Relaxed structures from a DFT study of these cases:
- C on O's site with added F near the interface of amorphous HfO2 on amorphous InGaZnO4
- C on O's site near the interface of amorphous HfO2 on amorphous InGaZnO4

They can include metastable forms and reference structures, such as a clean host or a free molecule. Learned potentials proposed many of the starting structures, and made any amorphous part.

A periodic cell (CFGa20Hf40In20O159Zn20, charge +4, net moment 1 μB), relaxed in r2SCAN:
261
Lattice="11 0 0 0 11 0 0 0 26.3517" pbc="T T T"
O 7.934 1.018 0.097
O 6.096 8.403 0.139
In 1.77 9.323 0.233
O 4.431 5.685 0.444
O 5.274 0.096 0.468
Ga 0.876 4.386 0.706
O 3.463 8.254 0.7
O 10.346 5.582 0.812
In 9.58 2.171 0.894
Zn 5.254 2.048 0.959
O 0.24 7.932 1.198
Zn 6.948 7.43 1.593
O 7.647 9.794 1.58
O 7.165 5.394 1.738
In 1.903 1.067 1.839
In 4.905 9.566 1.794
In 9.735 9.526 1.868
O 0.818 10.262 1.901
Zn 7.289 0.61 2.032
O 0.777 2.867 1.965
O 1.812 5.421 2.013
O 3.672 2.203 2.122
Ga 9.014 5.508 2.143
In 3.677 6.559 2.17
O 6.654 2.398 2.321
O 8.726 7.417 2.346
O 9.248 3.693 2.618
Ga 0.707 6.844 2.62
O 9.263 0.882 2.679
Zn 2.904 3.797 2.815
O 5.337 7.755 2.811
O 3.317 10.544 2.752
Zn 6.208 4.153 2.969
O 2.101 7.811 3.313
O 5.921 10.921 3.417
O 4.495 4.819 3.46
Ga 1.837 9.678 3.539
Zn 4.345 1.079 3.612
O 10.438 5.972 3.69
In 0.084 3.858 3.754
Zn 8.266 2.43 3.857
O 10.26 9.229 3.938
O 1.296 0.636 4.058
In 10.267 0.299 4.548
O 1.955 3.913 4.536
In 9.044 7.577 4.534
O 7.454 6.017 4.845
In 5.765 7.256 4.772
Ga 6.899 10.396 4.845
O 6.809 3.222 4.937
O 7.282 8.666 5.009
O 10.161 2.559 5.095
O 3.855 6.569 5.208
O 8.274 0.58 5.315
O 3.892 1.952 5.328
O 2.454 9.582 5.332
In 3.667 4.462 5.531
In 2.192 0.685 5.965
Zn 5.629 2.026 6.045
Ga 7.13 4.652 6.039
Ga 2.994 7.967 5.961
O 0.099 10.62 6.419
O 6.077 10.986 6.428
O 9.647 7.606 6.653
O 4.758 8.411 6.722
Ga 10.675 2.993 6.796
Zn 0.348 8.752 6.823
O 5.495 4.972 6.897
O 0.162 4.723 7.134
O 1.682 7.399 7.085
Ga 7.889 0.805 7.156
O 8.431 4.68 7.315
Ga 9.805 5.907 7.415
O 1.102 1.911 7.459
Ga 4.929 10.045 7.501
O 3.062 4.234 7.581
O 3.331 10.966 7.643
O 6.685 2.17 7.672
O 9.362 2.057 7.786
Zn 5.412 6.93 7.783
Zn 1.728 5.664 7.957
O 8.616 10.466 8.244
In 10.638 0.419 8.308
Ga 4.689 4.353 8.675
In 8.64 8.367 8.703
Zn 2.219 2.837 8.752
O 6.818 7.508 8.932
O 0.763 9.656 8.9
In 8.077 3.382 9.002
O 9.819 6.611 9.098
Ga 2.522 10.167 9.071
O 4.404 6.122 9.221
O 5.626 10.6 9.185
Zn 5.692 1.601 9.335
O 4.106 2.665 9.469
O 3.577 8.721 9.53
O 6.313 4.345 9.721
O 1.799 5.721 9.897
C 6.3 10.078 10.244
O 7.362 1.868 10.324
Ga 3.006 7.047 10.251
O 10.419 0.442 10.373
O 1.404 2.817 10.591
O 9.251 4.018 10.616
O 9.422 8.926 10.614
In 8.312 0.028 10.736
O 2.796 0.108 10.666
In 6.176 6.329 10.65
Ga 0.171 9.547 10.741
Ga 9.604 5.847 10.753
O 5.668 9.455 11.095
O 1.777 8.492 11.311
Ga 1.407 4.567 11.421
Ga 3.599 9.469 11.374
In 3.296 2.176 11.502
O 8.101 6.582 11.525
Zn 0.731 1.125 11.687
Zn 6.483 3.213 11.685
O 4.294 7.074 11.681
O 0.007 5.691 11.884
F 5.195 1.665 12.046
O 3.183 4.272 11.968
O 5.913 4.968 12.441
In 9.399 3.311 12.607
In 8.623 8.398 12.636
O 0.297 10.13 12.554
O 8.192 10.47 12.731
Ga 4.125 5.582 12.801
O 10.527 1.709 13.087
O 7.556 2.422 13.124
Ga 1.073 8.479 13.139
O 3.993 9.713 13.112
O 2.289 1.369 13.203
O 0.86 4.01 13.454
O 2.009 6.844 13.494
O 10.393 7.706 13.529
Zn 7.338 5.858 13.582
O 6.99 7.758 13.682
Zn 9.886 10.948 13.695
Zn 5.458 8.755 13.807
O 9.149 4.928 13.859
Hf 0.153 5.846 14.115
Zn 2.88 10.762 14.24
Hf 1.087 2.353 14.59
O 4.146 5.648 14.647
Hf 7.055 1.208 14.654
O 1.745 9.042 14.837
O 8.627 0.045 15.227
O 5.23 2.253 15.282
Hf 2.938 7.348 15.329
O 6.964 4.989 15.352
O 0.371 0.521 15.535
O 10.358 2.935 15.568
Hf 5.206 4.231 15.611
O 4.731 8.27 15.559
O 5.885 10.776 15.714
O 1.571 5.885 15.773
O 7.918 2.403 15.944
O 2.373 3.05 15.948
O 10.101 5.97 15.932
Hf 8.855 4.363 15.977
O 2.919 0.038 16.128
Hf 9.618 1.243 16.486
Hf 4.55 0.951 16.821
Hf 1.104 9.914 16.756
O 7.557 7.794 16.966
Hf 6.008 9.074 16.988
O 10.717 8.288 17.132
O 2.341 7.997 17.201
Hf 0.511 6.425 17.401
O 5.24 4.48 17.507
O 0.013 4.263 17.641
O 10.202 10.665 17.739
Hf 1.874 3.444 17.821
O 8.244 4.76 17.845
O 5.999 1.586 18.133
O 5.16 7.63 18.172
Hf 8.998 8.752 18.187
O 9.267 2.009 18.344
O 3.52 2.222 18.319
Hf 6.782 6.198 18.311
O 7.44 10.088 18.329
O 4.737 10.264 18.255
O 1.983 10.318 18.473
O 2.177 5.328 18.593
O 0.988 1.989 18.881
Hf 3.422 8.63 18.992
Hf 5.286 3.258 19.25
Hf 9.851 3.786 19.235
O 10.578 6.179 19.309
O 8.136 7.265 19.362
Hf 9.931 0.504 19.664
Hf 6.399 0.362 19.77
Hf 2.596 0.85 19.789
O 5.856 5.345 19.835
O 1.651 7.867 19.781
O 10.042 9.214 19.917
O 6.891 2.545 20.289
O 4.631 1.316 20.436
O 8.602 4.772 20.435
Hf 1.399 5.874 20.391
O 3.071 9.978 20.635
O 8.233 0.111 20.729
O 0.444 4.119 20.692
O 4.217 7.647 20.675
O 0.616 0.252 20.784
O 9.74 2.272 20.8
O 4.151 3.852 20.808
Hf 9.29 6.593 20.969
Hf 0.778 9.189 21.126
O 6.06 9.955 21.434
O 2.337 2.055 21.454
Hf 4.699 5.736 21.617
Hf 7.657 3.607 21.826
O 0.158 7.075 21.787
Hf 0.439 2.351 21.895
O 8.038 7.833 21.929
O 2.572 5.968 22.006
Hf 4.191 2.368 22.35
O 6.541 5.23 22.332
Hf 4.236 9.253 22.271
Hf 7.973 9.796 22.36
O 2.131 8.725 22.637
O 10.137 9.589 22.591
O 8.962 5.505 22.82
O 4.075 0.249 22.862
O 6.237 2.477 22.93
O 5.132 7.409 23.095
O 4.19 4.321 23.218
O 8.797 2.878 23.347
O 0.613 0.875 23.488
Hf 1.574 6.99 23.468
O 0.482 3.471 23.551
Hf 7.28 6.738 23.576
O 8.55 0.124 24.014
O 7.275 8.802 24.1
O 3.321 2.163 24.342
Hf 9.728 4.44 24.42
Hf 10.434 10.466 24.404
O 4.02 9.281 24.537
O 6.165 0.333 24.574
Hf 7.35 2.016 24.602
O 0.134 6.05 24.604
O 2.991 6.352 24.726
Hf 4.17 0.26 24.877
O 5.943 5.873 24.918
O 0.638 8.655 24.92
Hf 1.246 2.091 25.009
Hf 4.01 4.349 25.178
O 8.555 6.375 25.209
Hf 4.615 7.425 25.311
O 5.61 3.092 25.727
O 8.269 3.612 25.694
Hf 7.293 10.026 25.771
O 10.78 3.33 25.924
Hf 10.202 7.295 25.876
O 10.859 0.805 25.985
O 2.279 3.731 26.038
O 9.327 9.266 25.957
O 2.426 0.38 26.115
Zn 6.806 4.779 26.283

A periodic cell (CFGa20Hf40In20O159Zn20, charge +5), relaxed in r2SCAN:
261
Lattice="11 0 0 0 11 0 0 0 26.3517" pbc="T T T"
O 7.941 1.007 0.032
O 6.075 8.402 0.17
In 1.817 9.344 0.215
O 4.517 5.602 0.422
O 5.259 0.104 0.455
Ga 0.931 4.387 0.714
O 3.462 8.213 0.741
In 9.53 2.193 0.836
O 10.448 5.632 0.902
Zn 5.252 2.054 0.964
O 0.329 7.979 1.211
O 7.679 9.769 1.568
Zn 6.984 7.54 1.684
In 1.942 1.1 1.803
O 7.148 5.452 1.78
In 4.896 9.576 1.799
In 9.754 9.581 1.864
O 0.819 10.31 1.875
Zn 7.276 0.626 1.963
O 0.899 2.933 2.02
O 1.897 5.469 1.968
Ga 8.996 5.493 2.102
In 3.778 6.5 2.101
O 3.703 2.24 2.171
O 6.712 2.49 2.208
O 8.821 7.414 2.295
Ga 0.673 6.772 2.548
O 9.305 0.89 2.631
O 9.287 3.692 2.576
O 3.275 10.534 2.726
Zn 2.885 3.82 2.87
O 5.279 7.77 2.903
Zn 6.142 4.168 2.966
O 5.867 10.973 3.326
O 2.027 7.722 3.49
Ga 1.756 9.747 3.534
O 4.465 4.913 3.56
Zn 4.301 1.071 3.653
Zn 8.227 2.419 3.72
O 10.451 5.962 3.726
In 0.068 3.855 3.767
O 10.43 9.231 3.964
O 1.33 0.654 4.078
In 10.296 0.355 4.516
In 9.08 7.566 4.459
O 1.918 4.114 4.566
O 7.393 8.742 4.64
Ga 6.96 10.456 4.66
O 6.828 3.164 4.847
O 7.393 6.061 4.943
In 5.786 7.39 4.891
O 10.209 2.549 5.108
O 8.325 0.595 5.237
Ga 2.467 7.646 5.325
O 2.538 9.499 5.291
O 3.84 1.965 5.362
In 3.639 4.358 5.612
O 3.91 6.577 5.749
In 2.218 0.601 5.992
Ga 7.066 4.589 5.967
Zn 5.623 2.108 6.076
O 6.072 0.052 6.198
O 0.161 10.609 6.4
O 9.506 7.57 6.636
Zn 0.206 8.742 6.593
O 1.362 7.247 6.732
Ga 10.679 2.953 6.817
O 5.426 4.335 6.842
O 5.548 8.339 6.778
Ga 7.89 0.718 7.067
Ga 4.999 9.983 7.188
O 8.327 4.56 7.274
O 0.07 4.678 7.255
Ga 9.66 5.827 7.315
O 1.116 1.865 7.463
O 3.453 10.893 7.604
O 2.986 4.313 7.694
Zn 4.348 7.15 7.661
O 6.665 1.952 7.751
O 9.349 1.996 7.761
Zn 1.63 5.72 7.93
O 8.7 10.362 8.03
In 10.628 0.384 8.282
In 8.697 8.402 8.631
Zn 2.27 2.785 8.698
Ga 4.751 4.287 8.652
In 7.986 3.22 8.959
O 9.45 6.465 9.014
O 3.513 8.427 8.998
O 0.843 9.745 9.016
Ga 2.654 10.041 9.045
O 5.82 10.271 8.966
O 4.574 6.077 9.214
Zn 5.589 1.29 9.332
O 4.154 2.604 9.457
O 6.695 8.262 9.485
O 6.341 4.277 9.797
C 6.005 9.298 9.819
O 1.811 5.923 9.881
Ga 3.123 7.141 10.335
O 10.382 0.524 10.366
O 7.184 1.72 10.352
O 3.139 0.138 10.512
O 1.437 2.828 10.533
O 9.536 8.707 10.531
O 9.158 3.812 10.615
Ga 9.504 5.652 10.643
Ga 0.016 9.717 10.7
In 6.134 6.177 10.774
O 5.542 9.378 10.985
Ga 1.447 4.629 11.207
O 2.295 8.603 11.37
In 8.58 0.827 11.52
In 3.333 2.226 11.489
O 8.068 6.416 11.486
Ga 3.752 9.78 11.609
Zn 0.754 1.207 11.676
Zn 6.495 3.196 11.702
O 4.399 6.956 11.724
O 10.905 5.437 11.811
O 3.103 4.288 11.984
F 5.15 1.784 12.303
In 8.705 8.244 12.469
O 0.435 10.078 12.453
O 5.873 4.846 12.62
In 9.607 3.477 12.706
O 8.399 10.267 12.768
O 10.31 1.564 12.902
Ga 4.052 5.549 12.895
O 7.693 2.255 13.021
Ga 1.233 8.434 13.027
O 2.217 1.352 13.13
O 4.338 10.081 13.254
O 2.083 6.749 13.436
O 10.529 7.664 13.393
O 0.696 3.913 13.586
O 7.046 7.748 13.562
Zn 7.297 5.863 13.698
O 9.121 4.991 13.949
Zn 5.632 8.857 13.905
Zn 10.007 10.751 13.88
Hf 0.191 5.848 14.158
Zn 2.929 10.785 14.299
Hf 1.057 2.254 14.65
Hf 6.947 1.265 14.707
O 4.143 5.623 14.735
O 1.866 9.033 14.728
O 8.463 0.063 15.252
O 5.163 2.281 15.331
Hf 2.982 7.356 15.348
O 0.219 0.373 15.399
O 7.023 5.103 15.508
O 4.767 8.271 15.536
O 10.299 2.821 15.564
Hf 5.287 4.259 15.655
O 5.818 10.799 15.746
O 1.567 5.924 15.767
O 7.835 2.481 15.932
O 10.125 6.02 15.938
O 2.244 3.018 15.976
O 2.783 0.154 16.144
Hf 8.929 4.385 16.075
Hf 9.498 1.207 16.502
Hf 1.1 9.888 16.788
Hf 4.501 0.951 16.887
O 7.554 7.83 16.967
Hf 5.993 9.09 17.029
O 10.713 8.295 17.147
O 2.339 8.037 17.175
Hf 0.524 6.446 17.44
O 5.213 4.492 17.539
O 10.938 4.255 17.591
O 10.198 10.675 17.72
Hf 1.806 3.429 17.861
O 8.247 4.756 17.905
O 5.963 1.593 18.143
O 5.153 7.627 18.16
Hf 8.978 8.764 18.203
O 4.668 10.263 18.238
O 9.213 2.009 18.342
O 3.47 2.236 18.336
Hf 6.765 6.21 18.31
O 7.417 10.11 18.348
O 1.928 10.325 18.492
O 2.127 5.33 18.576
O 0.916 1.967 18.888
Hf 3.437 8.607 19.057
Hf 5.267 3.276 19.273
Hf 9.823 3.788 19.259
O 10.562 6.165 19.309
O 8.13 7.272 19.359
Hf 9.96 0.515 19.662
Hf 6.423 0.403 19.82
Hf 2.582 0.844 19.819
O 5.866 5.355 19.842
O 1.636 7.852 19.756
O 10.044 9.234 19.908
O 6.888 2.555 20.289
O 4.621 1.336 20.439
Hf 1.392 5.876 20.419
O 8.606 4.776 20.472
O 3.073 9.984 20.631
O 8.261 0.127 20.736
O 0.454 4.107 20.662
O 4.239 7.676 20.71
O 0.625 0.251 20.805
O 9.739 2.275 20.804
O 4.131 3.885 20.805
Hf 9.283 6.605 20.98
Hf 0.772 9.18 21.136
O 2.326 2.077 21.443
O 6.074 10 21.442
Hf 4.704 5.78 21.622
Hf 7.629 3.623 21.848
O 0.161 7.07 21.783
Hf 0.43 2.354 21.906
O 8.035 7.848 21.925
O 2.562 5.962 22.025
Hf 4.184 2.382 22.348
O 6.549 5.261 22.335
Hf 4.24 9.242 22.271
Hf 7.978 9.812 22.367
O 2.139 8.719 22.629
O 10.163 9.573 22.586
O 8.979 5.538 22.84
O 4.064 0.25 22.854
O 6.22 2.47 22.913
O 5.133 7.427 23.121
O 4.205 4.336 23.206
O 8.77 2.915 23.37
O 0.626 0.885 23.478
Hf 1.593 6.989 23.494
O 0.464 3.482 23.555
Hf 7.323 6.746 23.599
O 8.575 0.124 23.975
O 7.3 8.791 24.119
O 3.326 2.177 24.326
Hf 9.723 4.465 24.443
Hf 10.443 10.474 24.393
O 6.181 0.308 24.55
Hf 7.329 2.02 24.613
O 0.156 6.056 24.634
O 4.005 9.283 24.565
O 3.009 6.349 24.754
Hf 4.188 0.268 24.863
O 5.992 5.886 24.91
O 0.667 8.659 24.922
Hf 1.243 2.107 25.002
Hf 4.026 4.319 25.155
O 8.61 6.367 25.245
Hf 4.649 7.423 25.294
O 5.622 3.061 25.693
O 8.274 3.626 25.737
Hf 7.306 10.016 25.784
Hf 10.243 7.324 25.905
O 9.361 9.276 25.944
O 10.86 0.838 25.966
O 10.798 3.367 25.952
O 2.303 3.71 26.031
O 2.436 0.403 26.104
Zn 6.778 4.791 26.331

A periodic cell (CFGa20Hf40In20O159Zn20, charge +5), relaxed in r2SCAN:
261
Lattice="11 0 0 0 11 0 0 0 26.3517" pbc="T T T"
O 8.081 1.009 0.091
O 6.139 8.391 0.081
In 1.762 9.424 0.242
O 4.501 5.616 0.422
O 5.407 0.072 0.478
O 3.485 8.352 0.575
Ga 0.888 4.292 0.727
O 10.375 5.47 0.714
In 9.76 1.937 0.974
Zn 5.31 2 0.973
O 0.276 7.854 1.266
Zn 6.996 7.336 1.441
O 7.738 9.679 1.565
O 7.203 5.291 1.681
In 5.014 9.541 1.776
In 2.026 1.029 1.924
In 3.54 6.684 1.857
In 9.793 9.411 1.938
O 0.82 2.761 1.999
Ga 9.062 5.337 2.046
O 1.836 5.394 2.003
O 0.881 10.203 1.998
Zn 7.345 0.477 2.098
O 3.769 2.225 2.245
O 8.749 7.261 2.284
O 6.651 2.262 2.399
O 9.312 3.538 2.577
O 5.284 7.622 2.622
Ga 0.728 6.801 2.727
O 3.409 10.534 2.722
O 9.343 0.689 2.768
Zn 3.05 3.903 2.781
Zn 6.269 4.036 2.875
O 2.188 7.748 3.367
O 5.94 10.733 3.497
Ga 2.05 9.631 3.613
Zn 4.477 1.032 3.696
O 4.682 4.816 3.687
O 10.461 5.803 3.651
Zn 8.316 2.277 3.785
In 0.129 3.715 3.807
O 10.301 8.929 4.109
O 1.339 0.397 4.207
In 5.731 6.642 4.342
In 8.88 7.28 4.419
O 2.047 3.942 4.458
In 10.259 0.093 4.65
O 7.484 5.52 4.681
O 7.039 8.196 4.939
Ga 6.757 9.973 4.914
O 10.181 2.321 5.052
O 7 2.694 5.094
O 2.903 9.52 5.378
O 8.25 10.983 5.434
O 3.887 1.781 5.46
In 3.688 4.203 5.622
O 4.301 6.545 5.846
Ga 7.194 4.259 5.992
In 2.202 0.466 6.133
Zn 0.137 8.445 6.067
Zn 5.612 1.892 6.223
Ga 3.042 7.888 6.166
O 9.544 7.255 6.44
O 0.187 10.325 6.498
O 1.456 7.151 6.559
O 5.965 10.425 6.582
Ga 10.566 2.728 6.796
O 5.51 4.177 6.826
O 0.181 4.456 6.992
Ga 7.743 0.31 7.196
Ga 9.791 5.602 7.245
O 8.522 4.27 7.252
Zn 5.472 6.79 7.413
O 1.008 1.713 7.496
O 3.027 4.258 7.624
O 9.264 1.705 7.71
O 6.609 1.642 7.848
Zn 1.618 5.647 7.801
O 4.023 8.251 7.816
Ga 4.695 9.951 7.789
O 3.196 10.992 8.019
O 7.158 6.762 8.201
O 8.625 10.016 8.21
In 10.48 0.081 8.362
In 8.724 8.005 8.422
Zn 2.245 2.706 8.592
Ga 4.737 4.19 8.633
In 8.02 3.003 8.948
O 10.102 6.418 8.87
O 4.698 6.005 9.112
O 5.63 10.384 9.431
Zn 5.512 1.4 9.536
O 4.038 2.612 9.499
O 1.991 6.426 9.547
O 6.415 4.167 9.601
Ga 2.264 10.463 9.552
Ga 3.571 7.398 9.658
O 0.51 9.908 9.672
O 5.793 8.277 10.036
O 1.333 3.607 10.141
C 6.267 9.43 10.104
O 9.921 1.006 10.332
In 6.533 6.193 10.255
O 3.184 9.123 10.337
Zn 10.771 2.676 10.399
O 7.123 1.827 10.47
O 1.873 0.96 10.569
O 9.257 3.955 10.609
Ga 9.768 5.774 10.573
O 7.342 9.7 10.72
O 8.427 7.032 10.809
Ga 1.679 5.281 10.95
Ga 0.25 0.066 11.368
In 2.971 2.447 11.553
O 3.968 7.116 11.551
In 8.053 0.535 11.71
Zn 6.54 3.312 11.692
O 0.126 5.86 11.76
O 3.075 4.511 11.889
O 6.045 5.172 12.145
Ga 2.919 8.587 12.109
F 4.961 2.22 12.176
O 9.629 10.2 12.349
In 8.524 8.414 12.429
O 1.373 9.927 12.363
Ga 4.281 5.68 12.618
O 10.855 1.568 12.799
In 9.646 3.311 12.997
O 7.794 2.313 13.051
O 1.858 7.355 13.238
O 6.701 10.812 13.191
O 6.846 7.767 13.275
O 2.531 1.639 13.445
Ga 0.595 8.756 13.505
O 0.682 4.08 13.575
O 10.113 7.757 13.63
O 3.792 9.283 13.565
O 8.987 5.134 13.728
Zn 7.097 5.961 13.704
Zn 5.746 9.228 13.908
Zn 10.086 0.194 14.014
Hf 0.138 5.968 14.074
Zn 2.853 10.875 14.172
O 4.059 5.814 14.438
Hf 6.881 1.197 14.695
Hf 1.206 2.466 14.664
O 1.504 9.23 15.007
O 8.611 0.148 15.215
O 6.606 4.804 15.171
Hf 3.105 7.756 15.193
O 5.135 2.23 15.326
O 10.149 2.956 15.286
O 0.353 0.71 15.553
Hf 4.704 4.182 15.576
O 1.594 6.306 15.552
O 5.034 8.274 15.569
Hf 8.541 4.409 15.81
O 2.559 3.37 15.864
O 10.131 5.844 15.875
O 5.927 10.807 15.86
O 7.843 2.474 16.021
O 2.888 0.172 16.099
Hf 9.538 1.404 16.523
Hf 4.556 0.915 16.934
Hf 1.158 10.035 16.886
O 7.73 7.903 17.01
O 2.636 8.307 17.119
Hf 6.129 9.107 17.069
O 10.849 8.297 17.213
Hf 0.529 6.367 17.286
O 0.306 4.213 17.511
O 4.587 4.287 17.481
O 8.032 4.955 17.595
O 10.246 10.763 17.72
Hf 2.24 3.638 17.867
O 6.062 1.626 18.159
O 5.316 7.688 18.233
Hf 9.148 8.875 18.216
O 4.817 10.288 18.317
O 3.545 2.1 18.353
O 9.431 2.125 18.392
Hf 6.958 6.391 18.445
O 7.564 10.195 18.399
O 2.257 5.55 18.529
O 2.043 10.505 18.557
Hf 3.547 8.69 19.043
O 1.162 2.379 19.096
Hf 5.359 3.278 19.249
Hf 10.308 3.796 19.292
O 10.699 6.086 19.252
O 8.349 7.374 19.436
Hf 9.978 0.568 19.73
O 5.891 5.303 19.706
Hf 6.5 0.431 19.829
O 1.712 7.991 19.754
Hf 2.659 0.959 19.903
O 10.162 9.386 19.924
O 6.975 2.554 20.3
O 8.747 4.717 20.261
Hf 1.539 6.027 20.383
O 4.714 1.38 20.473
O 4.306 7.676 20.689
O 3.147 10.041 20.68
O 8.326 0.199 20.822
O 0.691 0.364 20.818
O 9.875 2.354 20.84
O 4.173 3.884 20.768
O 0.577 4.278 20.887
Hf 9.436 6.491 20.982
Hf 0.894 9.285 21.146
O 6.18 9.96 21.43
O 2.439 2.095 21.614
Hf 4.791 5.763 21.572
O 0.259 7.122 21.738
Hf 7.873 3.59 21.779
Hf 0.541 2.412 22.007
O 2.674 6.005 22.017
O 8.231 7.79 21.952
O 6.679 5.255 22.197
Hf 4.341 9.272 22.253
Hf 4.333 2.415 22.373
Hf 8.08 9.758 22.364
O 10.266 9.588 22.588
O 2.215 8.754 22.657
O 9.077 5.38 22.764
O 4.217 0.299 22.864
O 6.419 2.529 22.935
O 5.234 7.399 23.068
O 4.322 4.349 23.202
O 9.035 2.799 23.312
O 0.692 0.88 23.538
Hf 7.379 6.703 23.538
Hf 1.664 7.003 23.469
O 0.664 3.491 23.667
O 8.66 0.086 24.013
O 7.352 8.789 24.077
O 3.436 2.194 24.37
Hf 9.848 4.405 24.444
Hf 10.529 10.423 24.408
O 4.169 9.309 24.462
O 6.293 0.345 24.584
Hf 7.546 1.983 24.561
O 0.218 6.052 24.573
O 3.068 6.361 24.732
Hf 4.315 0.277 24.869
O 6.03 5.879 24.882
O 0.731 8.63 24.941
Hf 1.376 2.029 25.073
O 8.662 6.395 25.139
Hf 4.051 4.312 25.16
Hf 4.718 7.447 25.19
O 8.282 3.664 25.549
O 5.625 3.083 25.773
Hf 7.406 10.011 25.777
Hf 10.289 7.271 25.872
O 9.421 9.223 25.943
O 10.807 3.171 25.956
O 0.054 0.637 26.055
O 2.33 3.706 26.093
O 2.592 0.416 26.17
Zn 6.805 4.711 26.224
